First-principles data

Crystal & Symmetry & System & Functional & Remark & Result \\
\hline
orthorhombic Hf$_3$AlP & Cmcm & - & PBEsol & - & electronic density of states near the Fermi level (within about 0.4 eV) 0.628 states/eV per atom \\
cubic CaPtGe & P2$_1$3 & Ca-site Na, 1 of 8 replaced & PBEsol & - & electronic density of states near the Fermi level (within about 0.4 eV) 0.319 states/eV per atom \\
calcite-type TiBO$_3$ & R$\bar{3}$c & - & r2SCAN & doubtful: the run may have ended in a false, metastable or unconverged electronic or spin state & electronic density of states near the Fermi level (within about 0.4 eV) 0.465 states/eV per atom; spin polarization around the Fermi energy 100 % \\
orthorhombic Sc$_6$CoAg$_2$ & Amm2 & neutral missing Ag atom, 27 atoms per supercell & r2SCAN+rVV10 & - & electronic density of states near the Fermi level (within about 0.4 eV) 1.335 states/eV per atom \\